{"formula": "α-aluminum oxide", "sg": "R-3c", "case": "Rh_Al, charge -2, spin 1, about C3 symmetry, nucleus: Al with 6 O at 1.81 to 2.08 Å, 2.75 Å from the atom with the most spin, mean of 3 alike", "xc": "DD-PBE0 on HSE06 geometries", "remark": "the isotropic part lacks core polarization", "isotropic hyperfine parameter a for ²⁷Al [MHz]": -2.35, "²⁷Al dipolar hyperfine coupling b (A∥ = a_iso + 2b) [MHz]": 0.79}
{"formula": "molybdenum disilicide (MoSi2)", "sg": "I4/mmm", "case": "Mg in solid solution, chemical potentials bounded by the elemental phases or spontaneous vacancy formation, competing compounds not considered", "xc": "r²SCAN", "remark": "this method missed its lab check; may not be converged with the cell's size; this route is in doubt", "activation energy for Si-vacancy-mediated diffusion at equilibrium under Mo-rich conditions, referenced to the most stable site [eV]": 2.71, "Si-rich equilibrium activation enthalpy of diffusion via V_Si, with its most stable site as the zero of energy [eV]": 3.42}